Task: estimate the r2SCAN with HSE06 band edges result for hafnium nickel tin half-Heusler.
Answer: p-type doping limit above the VBM -0.64 eV and n-type Fermi-level limit below the conduction band edge -1.01 eV

Q: What does r2SCAN+rVV10 with HSE06 band edges give for As incorporated on the S sublattice (AsS) in hafnium trisulfide (P21/m, monoclinic) (site multiplicity 2, Wyckoff letter e, coordinates 0.03 0.25 0.83)?
A: The zero-phonon line (ZPL) for hole capture at q = -1 is 1.32 eV, the E_rel (h⁺ capture at q = -1) is 0.30 eV, the mean phonon energy of the q → q + 1 hole-capture transition with q = -1 is 27 meV, the lower limit on the Huang–Rhys factor for hole capture by a center of charge -1 is 11.3, the crossing-point barrier for nonradiative multiphonon hole capture by the center in charge state -1 is 0.87 eV and the emission maximum assuming radiative hole capture by a center of charge -1 is 1.02 eV.

Q: What does r2SCAN with HSE06 band edges give for Cu vacancy in Cu2BeSnSe4 (I-4) (site 2a at 0 0 0, in the growth that favours it most)?
A: The E_f(q = 0, E_F = E_VBM) is 0.75 eV and the E_f(q = -1, E_F = E_VBM) is 0.81 eV.

Q: What does r2SCAN meta-GGA give for La4Al2O9 (001) (P21/c, monoclinic) (2 O termination above La, La, O, half a layer of O and Al, from the bulk band edges)?
A: The electron affinity is 0.71 eV.

Task: estimate the r2SCAN meta-GGA result for dilute Mg incorporated on the Nb sublattice (MgNb) in Nb4N5 (I4/m, tetragonal).
Answer: ΔH_soln (at solute saturation) 0.42 eV and volume change -0.6 Å³ per solute atom

Q: What does DD-RSH-CAM give for F on O's site in Cs2O2 (Immm) (remark: further charges may be stable)?
A: The transition level ε(0/-) measured from the VBM is 3.30 eV and the transition level ε(0/-) measured down from the CBM is 2.01 eV.

Q: What does HSE06 hybrid DFT give for In incorporated on the Cd sublattice (InCd) in CdGa4Sb4Se (R3m, rhombohedral)?
A: The transition level ε(+/0) measured from the VBM is 0.80 eV and the transition level ε(+/0) measured down from the CBM is 0.00 eV.

Task: estimate the r2SCAN+rVV10 result for BaZnGeSe4 (010) (Ama2, orthorhombic) (half a layer of Ba termination above Se, from the bulk band edges).
Answer: electron affinity 2.38 eV

Task: estimate the r2SCAN meta-GGA result for Cr_i diffusion in ordered zincblende SiGe (+1 charge state, unpaired electrons: 5).
Answer: barrier to long-range migration in three dimensions 0.62 eV

Task: estimate the r2SCAN with HSE06 band edges result for interstitial H in CaSn(BO3)2 (R-3) (in the growth that favours it most).
Answer: E_f(q = +1, E_F = E_VBM) -1.86 eV, E_f(q = 0, E_F = E_VBM) 2.87 eV and E_f(q = -1, E_F = E_VBM) 6.40 eV

Q: What does r2SCAN+U give for MgVO3 (101) (Cmcm, orthorhombic) (MgVO3 termination above MgVO3, from the bulk band edges)?
A: The VBM depth below vacuum is 5.07 eV.

Task: estimate the r2SCAN meta-GGA result for Ruddlesden–Popper La4Co3O10 (100) (P21/c, monoclinic) (O termination above La).
Answer: specific surface energy 1.06 J/m²

Task: estimate the r2SCAN+rVV10 result for C10H12Br4N2Pb (010) (C2/m, monoclinic) (2 H termination above 2 C, C2H2, 2 C and N2H2Br2).
Answer: calculated band gap energy at the crystal face 0.56 eV

Q: What does r2SCAN meta-GGA give for Ag2CuPS4 (101) (I-4, tetragonal) (half a layer of Ag termination above S, from the bulk band edges)?
A: The VBM depth below vacuum is 5.30 eV.

Task: estimate the HSE06 hybrid DFT result for the (100) surface of C14H30CoN2O16 (P-1) (ending in O over O and CH4O, from the bulk band edges).
Answer: VBM depth below vacuum 6.81 eV

Task: estimate the r2SCAN+U result for a neutral Ni vacancy (VNi) in barium nickel fluoride (Cmc21, orthorhombic) (Ni-rich chemical potentials).
Answer: ΔM_net 0.0 Bohr magnetons